DFT results

At the ωB97X-D3(BJ) level, the gas-phase protolysis Co(tmeda)Cl2 + HN(CH3)2 → Co(N(CH3)2)(tmeda)Cl + HCl (tmeda: tetramethylethylenediamine) shows a Δ_rS(298 K, 1 bar) of -22.8 J/(mol K) and a ΔZPVE from reactants to products of -15.9 kJ mol⁻¹.